monoclinic Mg<sub>8</sub>Cd<sub>15</sub>Zn<sub>8</sub>PdO<sub>32</sub> (space group C2/m, monoclinic)
functional: r2SCANh
enthalpy of formation: -1.68 eV per atom

monoclinic Co<sub>15</sub>Ge<sub>4</sub>Si<sub>26</sub> (space group C2/m, monoclinic)
functional: DFT-r2SCAN
enthalpy of formation: -0.34 eV per atom

monoclinic Mg<sub>4</sub>Zn<sub>7</sub>O<sub>11</sub> (space group Cc, monoclinic)
functional: DFT-r2SCAN
enthalpy of formation: -2.09 eV per atom

orthorhombic AsS (space group Pbcn, orthorhombic)
functional: r2SCAN+rVV10
enthalpy of formation: -0.14 eV per atom
expt.: AsS (realgar (α), P21/c): formation enthalpy -36.4 kJ/mol (298 K)

monoclinic MoO(PO<sub>4</sub>) (space group Cc, monoclinic)
functional: r2SCAN+U
enthalpy of formation: -2.25 eV per atom

TeS2 (space group P-3)
functional: r2SCAN+rVV10
enthalpy of formation: 0.05 eV per atom

orthorhombic Mn<sub>3</sub>Fe<sub>2</sub>GeSi<sub>2</sub> (space group Cmcm, orthorhombic)
functional: DFT-r2SCAN
enthalpy of formation: -0.28 eV per atom

tetragonal NaHg<sub>2</sub>AlTe<sub>4</sub> (space group I-42m, tetragonal)
functional: r2SCAN+rVV10
enthalpy of formation: -0.46 eV per atom

tetragonal Ba<sub>3</sub>VSe<sub>5</sub> (space group I4/mcm, tetragonal)
functional: r2SCAN+D4
enthalpy of formation: -1.87 eV per atom

trigonal MnCo<sub>2</sub> (space group P-3m1, trigonal)
functional: DFT-r2SCAN
enthalpy of formation: -0.04 eV per atom

triclinic Nb<sub>3</sub>Se<sub>8</sub>Br<sub>4</sub> (space group P-1, triclinic)
functional: r2SCAN+rVV10
enthalpy of formation: -0.79 eV per atom

trigonal Ca<sub>4</sub>In<sub>2</sub>Te<sub>5</sub> (space group P-3m1, trigonal)
functional: DFT-r2SCAN
enthalpy of formation: -1.44 eV per atom

monoclinic AgGe<sub>3</sub>Te<sub>4</sub> (space group Pm, monoclinic)
functional: r2SCAN+rVV10
enthalpy of formation: -0.04 eV per atom

CoNi5 (space group P4/mmm)
functional: DFT-r2SCAN
enthalpy of formation: 0.00 eV per atom

TiO2 (space group Fmm2)
functional: DFT-r2SCAN
enthalpy of formation: -3.30 eV per atom
expt.: TiO2 (rutile, P42/mnm): formation enthalpy -218 kcal/mol, or -3.15 eV/atom

tetragonal CaCoN (space group P4/mmm, tetragonal)
functional: DFT-r2SCAN
enthalpy of formation: -0.69 eV per atom

trigonal ZnSe (space group P3, trigonal)
functional: r2SCAN+rVV10
enthalpy of formation: -0.80 eV per atom
expt.: ZnSe (F-43m): formation enthalpy -164.54 kJ/mol (298 K)

monoclinic CsLi<sub>17</sub>Nb<sub>18</sub>O<sub>36</sub> (space group Pm, monoclinic)
functional: DFT-r2SCAN
enthalpy of formation: -2.56 eV per atom

trigonal Bi<sub>2</sub>S (space group P-3m1, trigonal)
functional: r2SCAN+rVV10
enthalpy of formation: -0.21 eV per atom

hexagonal In<sub>19</sub>Se<sub>18</sub> (space group P-6m2, hexagonal)
functional: r2SCAN+rVV10
enthalpy of formation: -0.58 eV per atom

Ta2W4Mo3 (space group P4/nmm)
functional: DFT-PBEsol
enthalpy of formation: -0.12 eV per atom

orthorhombic NaCaSbO<sub>4</sub> (space group Pnma, orthorhombic)
functional: DFT-r2SCAN
enthalpy of formation: -2.25 eV per atom

triclinic Na<sub>3</sub>Ga<sub>3</sub>SiSe<sub>8</sub> (space group P-1, triclinic)
functional: r2SCAN+rVV10
enthalpy of formation: -0.91 eV per atom

monoclinic Rh<sub>2</sub>SiSb (space group P2<sub>1</sub>/m, monoclinic)
functional: DFT-PBEsol
enthalpy of formation: -0.66 eV per atom